Calculated properties

[PBEsol ΔSCF on HSE06 geometries] bilayer of a-Al2O3 on top of a-InGaZnO4, O atom (bonded to 1 H at 0.98 Å, 1 Zn at 1.96 Å and 1 Ga at 1.99 Å; bonded to the added H; 1.7 Å into the amorphous InGaZnO4 from the interface) at Cu on Ga's site with added H (charge 0; spin moment 1 μB; 1.5 Å into the amorphous InGaZnO4 from the interface) in a stack (remark: atoms' shifts narrowly missed their lab check; one small model of the interface; the mean of any spin-split line; includes a wider rearrangement of the stack): E_B − ⟨E_B⟩ for O 1s (average taken inside the amorphous InGaZnO4 without the defect) = 1.40 eV
[DD-r²SCAN] monoclinic HfO2 (P21/c), Sr on Hf's site next to interstitial Li, net spin 0 μB at charge +1 and 1 μB at charge 0 (remark: one charge is never the lowest (negative U); the carrier changes its orbital on the way; one vibration describes it poorly; from an extrapolated curve; such barriers missed their lab check, and real ones can be far lower): classical electron capture barrier at charge +1 from the configuration coordinate diagram = 0.00 eV, Marcus electron-capture barrier, q = +1 = 0.13 eV
[HSE06] hexagonal La2O3 (P-3m1), Sr on La's site next to interstitial H, charge -1, spin 1/2, about Cs symmetry (remark: this charge is never the stable one): combined contribution of all hydrogen atoms to the net spin magnetisation = 0.66 electrons, combined contribution of all lanthanum atoms to the net spin magnetisation = 0.00 electrons, combined contribution of all oxygen atoms to the net spin magnetisation = 0.34 electrons, combined contribution of all strontium atoms to the net spin magnetisation = 0.00 electrons
[r²SCAN] amorphous Ga-Zn oxide (Ga:Zn = 1:2), Zn atom (bonded to 4 O; 3.87 Å from the defect) at an O vacancy holding two H (charge 0; as two H on metals; the missing O was bonded to 4 Zn; nearest metals Zn at 1.6 Å, Zn at 1.8 Å, Zn at 2.3 Å, Zn at 2.6 Å and Zn at 3.4 Å) (remark: not checked against measurements; a learned potential made the glass; with the core hole its sign may differ): Zn 1s binding energy shift in the initial-state approximation, relative to the Zn mean in the pristine film = -0.32 eV, Zn 1s binding energy shift without final-state effects, relative to the same atom in the absence of the defect = -0.48 eV
[RPBE//rev-vdW-DF2] reaction H2O* + O* → 2 OH* on Ni-terminated δ-Ni2Si(100) (axes b < a < c) precovered with 15.3 Si per nm², surface cell area 1.05 nm² (remark: not checked against measurements): Δ_rE for separately adsorbed species = -0.40 eV
[HSE06] rhombohedral Bi2Se3 (R-3m), interstitial Ni, with the pure elements as reservoirs (remark: a lower state may be missing; a hybrid suits this metal reservoir poorly; not checked against measurements): defect formation enthalpy with the Fermi energy at midgap = -0.31 eV, equilibrium charge state for a mid-gap Fermi level = 2 e, E_form at the VBM (q = +2) = -1.15 eV, E_form at the VBM (q = +1) = -0.52 eV
[r²SCAN-D4/SMD//B3LYP-D4] wet-etch reaction in which aqueous F⁻ breaks the Si-Si bond of silicon modeled as a SiH(SiH3)2-SiH3 cluster, microsolvated by 3 extra waters, 1 mol/L etchant, associative route (remark: this method missed its lab check): free energy of the pre-reaction complex with respect to the isolated reactants at 25 °C = 31.1 kJ mol⁻¹, ΔG for forming the first intermediate, an adduct, from the separate reactants at 25 °C = 60.3 kJ mol⁻¹, Gibbs free energy change at 25 °C from the separated reactants to the second intermediate, with the bond broken and a new group bonded to the central atom = 115.2 kJ mol⁻¹, ΔG(25 °C) for separated reactants → TS3 (H transfer accompanying Si–O formation) = 109.9 kJ mol⁻¹, ΔG_PC relative to isolated reactants (T = 25 °C) = 0.2 kJ mol⁻¹
[r²SCAN+rVV10] a shorted capacitor of polar (Pca21) Hf0.5Zr0.5O2 (001) between Mo(110) electrodes, 8 cation planes thick, ordered alloy, bcc Mo strained to fit the film, abrupt single-domain model, polarization counted from cubic fluorite, with V in place of all the outermost cations and 1/2 O added for each outermost cation at its top interface, polarized away from the top interface (remark: not checked against measurements; sensitive to spin): electric flux density at the center of the film = 46.2 μC/cm2
[r²SCAN+rVV10//rev-vdW-DF2] SiH3Cl* → SiH2Cl* + H* on Co/Si-terminated CoSi(100) with 3.4 preadsorbed CO per nm², surface cell area 1.17 nm² (remark: not checked against measurements; it may split as it lands; the slab's lower magnetic state isn't used): Δ_rE for separately adsorbed species = -0.23 eV
[harmonic transition-state theory on optB88-vdW//rev-vdW-DF2] loss of one H atom from adsorbed (CH3)3CNH2 to the Mo(110) surface, leaving (CH3)3CNH* and H*, at a fluorine precoverage of 10.7 atoms per nm², surface cell area 1.12 nm² (remark: the same calculation in rev-vdW-DF2 missed its lab check on clean surfaces' barriers; the layer has a lower arrangement that the search missed; the layer rearranges into a higher form than its reference, and a lower one may exist; any barrier to entering the layer is left out; may be too fast, as any rise to the separated fragments isn't counted): log10 γ (reaction probability per gas-phase collision with the surface, no blocking by the layer, 300 °C) = -0.1
[TASK on r²SCAN+rVV10 geometries] MFM capacitor at V = 0 (film: Pca21 Hf0.5Zr0.5O2 (001), both electrodes: TiN (111) with N termination), 8 cation planes thick, ordered alloy, rock-salt TiN strained to fit the film, abrupt single-domain model, polarization counted from cubic fluorite, with 1 O removed for each outermost cation at its top interface, polarized toward the top interface (remark: not checked against measurements; an electrode reconstructed): through-thickness electric field in the film (positive along P, negative against it) = -5.5 MV/cm
[HSE06+D3(BJ)] (V_O + F) near the interface of monolayer MoS2 with an overlying amorphous Al2O3 film, 1.5 angstroms inside the Al2O3 (amorphous) from interface 1 (remark: one site in one model; includes a wider rearrangement of the stack; a lower structure may be missing; not checked against measurements): binding energy (positive if bound) relative to a free F atom, Fermi level at the VBM of monolayer MoS2 = 4.03 eV, binding energy relative to a free F atom, positive if bound, Fermi level at the gap center of 1L MoS2 = 5.09 eV, binding energy of F relative to the free atom (positive = bound), Fermi energy at the conduction band edge of monolayer MoS2 = 6.15 eV
[HSE06 on r²SCAN geometries] amorphous indium-gallium oxide (1:1 In:Ga), In atom (bonded to 5 O at 2.03 to 2.49 Å), melt-quench model no. 7, without defects (remark: such values missed their lab check, which had only other elements; a learned potential made the glass): QCC C_Q for In-115 = 269 MHz
[rev-vdW-DF2] surface step Hf(NH)F4* + H* → Hf(NH)F3* + HF* on the Hf/N-terminated (100) face of HfN (remark: this method missed its lab check; freeing the products takes more than this barrier; only an estimate, as no saddle converged; a reactant or product has no intact minimum): energy barrier measured from the isolated adsorbed reactants = 2.92 eV
[r²SCAN+rVV10] α-cristobalite SiO2(101) at a hydroxyl coverage of 4.9 nm⁻² (one OH per silanol Si), reaction O-InMe2* + MeOH → O-InMe(OMe)* + CH4 (co-reactant's ligand exchange; following O-H* + InMe3 → O-InMe2* + CH4; the grafted In is bonded to one O and one OH of the surface), 1.63 nm² supercell: TS bond length of the new In-O bond = 2.29 angstrom, TS bond length of the new H-O bond = 1.63 angstrom, TS bond length of the new H-C bond = 1.34 angstrom, transition-state O-H bond length, shorter of the two bonds broken = 1.00 angstrom, interatomic O-H distance at the TS for the longer of two bonds that break = 1.32 angstrom, saddle-point distance R(In···C) of the bond broken in the reaction = 2.36 angstrom
[RPBE] fcc elemental silver, diffusion of the Al_Ag-V_Ag complex, path: the lowest for long-range travel (remark: a rival form or path lies close; the same calculation in PBEsol missed its lab check): lowest principal value of the migration dipole tensor, P_saddle − ⟨P_ground⟩ with the ground state averaged over its orientations (positive when it dilates the lattice) = -0.1 eV, intermediate principal value of the saddle-point elastic dipole tensor relative to the orientation-averaged ground state (positive = expansive) = 0.4 eV, largest principal value of the saddle-point elastic dipole tensor relative to the orientationally averaged ground-state dipole tensor (positive for lattice expansion) = 4.0 eV
[RPBE//r²SCAN+rVV10] NbN(100), starting from the clean surface, with 1.3 N per nm² each exchanged for 3 Cl, removal of one surface atom as NbCl(g), 0.78 nm² surface cell (remark: not checked against measurements; an upper bound): E_rem, lowest value among the sites found, any ligands sourced from the surface = 6.66 eV
[ωB97M-V/SMD//B3LYP-D4] second intermediate state on the reaction path for Si–O bond rupture by H3PO4 in water-solvated SiF3-OSiH3 (cluster model for SiO2), 6 further explicit waters, etchant at 1 mol/L, associative path; at this point: adduct: bond order (Wiberg) of the Si–O linkage to the departing fragment = 0.54, IAO charge on the central Si atom = 1.93 e, charge of the departing O atom in the intrinsic atomic orbital basis = -1.00 e
[HSE06 ΔSCF on r²SCAN+rVV10 geometries] fluorinated wurtzite ZnO(10-10) with 11.9 F per nm², C atom (bonded to O and 2 C; one of 2 alike) of intact adsorbed acetylacetone (enol), adsorbed at an areal density of 0.75/nm² (remark: not checked against measurements; the surface is metastable, as it has a lower form; at best metastable, as a reacted form is lower; a bond of the surface opens; less sure, as electrons probably drifted into a level that the hole pulls down): core-level C 1s binding-energy shift relative to C bonded to O and 2 C in gaseous Hacac, C-O 1.25 Å, C-C 1.43 to 1.50 Å = 1.23 eV
[HSE06] wurtzite aluminium nitride (P6_3mc, no. 186), vacancy on the Al sublattice neighboring Sc incorporated on the Al sublattice, charge -1, spin 1, about Cs symmetry, nucleus: Sc with 5 N at 1.96 to 2.73 Å, part of the defect, 4.32 Å from the atom with the most spin: Voronoi atomic spin population ρ = 0.004 electrons, N_p↑ − N_p↓ in the atom's PAW sphere = 0.001 electrons, integrated d spin density inside the atomic PAW sphere = 0.004 electrons
[B3LYP-D4/C-PCM] second transition state in the aqueous cleavage of the Si-N bond of Si(OSi(OH)3)(OH)2-NHSiH3 (a cluster model of nitride with silica on it) by two HF, 3 further explicit waters, etchant at 1 mol/L, its parts already together, associative path; at this point: Si-N breaks: Si–N distance to the leaving group = 2.371 angstrom, abs(ν_imag) = 169 1/cm
[PBEsol ΔSCF on r²SCAN+rVV10 geometries] adsorbate-free Ru (0001) facet, Ni atom (bonded to 4 C, and to 3 Ru of the surface) of intact adsorbed NiCp2, adsorbed at an areal density of 0.99/nm² (remark: not checked against measurements; partly dissociated, with a bond stretched by over 18%; less sure for a transition metal in a compound): work-function-corrected Ni 2p3/2 binding energy shift vs. Ni with 4 bonded C neighbours in Ni(CO)4 vapour (Φ of the adsorbate-free surface added) = -4.03 eV
[HISS] corundum (aluminium oxide), vanadium incorporated on the Al sublattice, spin magnetic moments of 1 and 2 μB in charge states +1 and 0, respectively (remark: such values missed their lab check): 0 K emission peak width (FWHM) for capture of a CBM electron by the +1 charge state = 0.84 eV, emission linewidth at 0 K for hole capture by the 0 charge state = 0.75 eV
[r²SCAN+rVV10] anatase TiO2(001) ALD starting surface with 4.7 terminal hydroxyls (OH) per nm², reaction O-H* + O-TiF3* → (O)2TiF2* + HF (later ligand exchange; following O-H* + TiF4 → O-TiF3* + HF; the grafted Ti is bonded to one O and one OH of the surface), 1.28 nm² surface cell: transition-state interatomic distance of the H–F bond made in the reaction = 1.13 angstrom, R(O-H) in the transition-state geometry, bond broken = 1.24 angstrom, R(Ti-F) in the transition-state geometry, bond broken = 2.07 angstrom, lower bound on the imaginary frequency of the transition state = 644 1/cm
[HSE06] C (Fd-3m), S on C's site next to interstitial H, net spin 0 μB at charge +1 and 1 μB at charge 0: (0/+) CTL above the VBM = 4.04 eV, (0/+) CTL below the CBM = 1.25 eV
[r²SCAN] amorphous mixed oxide of indium, gallium and zinc in the atomic proportions 3:1:1, O atom (bonded to 2 In, 1 Ga and 1 Zn; 3.60 Å from the defect) at an O vacancy (charge +2; the missing O was bonded to 1 In and 2 Ga; nearest metals Ga at 2.1 Å, Ga at 2.2 Å, In at 2.8 Å, In at 3.4 Å and In at 3.5 Å) (remark: such values missed their lab check; a learned potential made the glass): ¹⁷O quadrupolar coupling constant C_Q = 3.74 MHz, quadrupole asymmetry parameter η = 0.43
[r²SCAN ΔSCF on r²SCAN+rVV10 geometries] bare Pd(111), surface Pd atom (bonded to 9 Pd, and to O of the adsorbate; 0.1 Å above the adsorbate-free surface's top heavy atom) beside intact adsorbed acetic acid, coverage 0.95 per nm²: Pd 3d5/2 BE (vs. E_F, one-point calibration to experiment) = 335.08 eV, Pd 3d5/2 CLS relative to the substrate component = 0.00 eV, Pd 3d5/2 XPS shift due to initial-state effects, measured from the substrate's own peak = 0.02 eV, final-state term of ΔE_B(Pd 3d5/2) relative to the substrate peak = -0.02 eV
[r²SCAN] amorphous mixed oxide of indium, gallium and zinc in the atomic proportions 1:4:1, Ga atom (bonded to 4 O; 2.77 Å from the defect) at an O vacancy with one H 2.0 Å away (charge -1; as H on metal; the missing O was bonded to 1 In and 2 Ga; the metals nearest to the vacant site are Ga at 1.5 Å, In at 1.6 Å, Ga at 2.3 Å, Ga at 3.3 Å and Zn at 3.6 Å) (remark: not checked against measurements; a learned potential made the glass; metals trap two of the electrons, and in HSE06 such forms are almost never as stable as charge +1; without the cell's charged background, about 0.2 eV higher per unit of positive charge; with the core hole its sign may differ): Ga 1s binding energy shift in the initial-state approximation, relative to the Ga mean in the pristine film = 0.23 eV, Ga 1s binding energy shift without final-state effects, relative to the same atom in the absence of the defect = -0.02 eV
[HSE06 on r²SCAN+rVV10 geometries] ZrO2:(Mg,Ta) in the polar Pca2₁ phase, on 6.25% and 12.5% of cation sites respectively, zero external stress, single Zr26Ta4Mg2O64 SQS cell, lowest-lying free (unconstrained) switching path found, 32-f.u. cell (remark: not checked against measurements): switching barrier E_b = 33.9 meV per formula unit
[HSE06] gallium vacancy near the interface of Al2SiO5 with the (0001) surface of GaN, GaN side of interface 1, the Ga-face (0001) of GaN facing Al2SiO5, 6.1 Å in, 4 N neighbours (remark: one site in one model; this method missed its lab check): -1/-2 CTL referenced to the VBM of amorphous Al2SiO5 = 2.54 eV, depth of the (-1/-2) defect level below the conduction band edge of amorphous Al2SiO5 = 3.18 eV, E(-2/-3) − E_V, with E_V of GaN = 2.15 eV, (-2/-3) charge transition level below the CBM of GaN = 1.06 eV, -2/-3 CTL referenced to the VBM of amorphous Al2SiO5 = 2.93 eV, depth of the (-2/-3) defect level below the conduction band edge of amorphous Al2SiO5 = 2.78 eV
[HSE06] cristobalite-like germanium(IV) selenide (I-42d, no. 122), Co incorporated on the Ge sublattice (remark: this method missed its lab check on levels): 300 K emission peak width (FWHM) for capture of a CBM electron by the -1 charge state = 0.28 eV
[ωB97X-D3(BJ)] saddle point for the gas-phase GeHI3 + HI → GeI4 + H2 protonolysis reaction, on the S = 0 spin surface: H···H distance (forming bond) = 0.91 angstrom, forming-bond H-H bond order (Mayer) = 0.46